| Compound | System | Functional | Remark | Shortest Nb-O bond distance (Nb coordination number 6) [Å] | Distance from 6-coordinate Nb to its farthest O neighbor [Å] | Shortest Nb-I bond distance (Nb coordination number 6) [Å] | Distance from 6-coordinate Nb to its farthest I neighbor [Å] |
|---|---|---|---|---|---|---|---|
| monolayer NbOI2 in the NbOI2-type structure | with +4% biaxial strain applied, after relaxing an initially polar structure | r2SCAN+rVV10 | not checked against measurements | 1.78 | 2.27 | 2.78 | 2.93 |